Computed values

formula & symmetry & system & theory & remark & ⁹¹Zr Fermi contact term A$_{iso}$ [MHz] \\
\hline
monoclinic ZrO$_2$ & P2$_1$/c & (Ge$_\text{Zr}$ + N$_\text{O}$) complex, charge 0, spin 1/2, on the O site with 3 Zr at a mean 2.09 Å, about C1 symmetry, nucleus: Zr with 6 O at 2.03 to 2.27 Å and 1 N at 2.28 Å, 2.28 Å from the atom with the most spin & PBEsol on HSE06 geometries & this charge is never the stable one; the isotropic part is numerically unsure by about 3 MHz; the isotropic part lacks core polarization & 12.3 \\